* Li2SmErSe4 in P2/m: r2SCAN effective electron mass in the b direction 0.43 m₀, electron effective mass at 4° from the c axis 0.44 m₀, m_e* at 4° from the (100) plane normal 0.58 m₀
* NbV3Se2S6 in Pmm2: r2SCAN+rVV10 C44 9.5 GPa, C55 57.2 GPa, C66 8.8 GPa
* HfGa2 in Imma: r2SCAN electronic density of states N(E_F) with SO coupling 0.17 per eV per atom
* Ti2RuCu in P4/mmm: r2SCAN formation energy from the elements -0.4 eV/atom
* Fe2CrI8 in Cm: r2SCAN+U+rVV10 minimum iron–iodine bond distance d_min 2.50 Å, minimum chromium–iodine bond distance d_min 2.73 Å
* C2H6ClN5O4 in P-1: r2SCAN+rVV10 m_e* at 24° from [101] 2.0 m₀, m_e* at 6° from [10−1] 8.5 m₀, electron effective mass m* along a direction tilted 3° from the reciprocal axis b* 15 m₀
* Zr2AuP in R-3m: r2SCAN minimum zirconium–phosphorus bond distance d_min 2.58 Å, minimum zirconium–gold bond distance d_min 2.90 Å
* Rb2TlNbS4 in I-4: r2SCAN+rVV10 m_e* 1.40 m₀
* Sr3Co(CN)3 in P63/m: r2SCAN formation energy from the elements -0.7 eV/atom
* Mg3Pt12Sn in P4/mmm: r2SCAN minimum magnesium–platinum bond distance d_min 2.77 Å, nearest-neighbour Pt–Pt distance 2.77 Å, minimum platinum–tin bond distance d_min 2.79 Å
* Sr2ZrVO6 in P21/c: r2SCAN+U magnetization M 0.1 μ_B/atom
* SbNS in P21/c: r2SCAN+rVV10 Bader partial charge averaged over Sb sites 0.84 e, Bader partial charge averaged over N sites -0.02 e, Bader partial charge averaged over S sites -0.82 e